Simulation summary

| formula | symmetry | functional | lowest optical phonon frequency at Γ (imaginary shown as negative) [1/cm] | e-ph resistivity at 300 K (I ∥ ab) [μΩ-cm] | phonon resistivity ρph parallel to c at T = 300 K [μΩ-cm] | EPC constant λ | electronic mean free path at T = 300 K [nm] |
|---|---|---|---|---|---|---|---|
| Mg2ScZrAu2In2 | P-4m2 | PBEsol | 28.31 | 38.73 | 50.53 | 0.534 | 4.610 |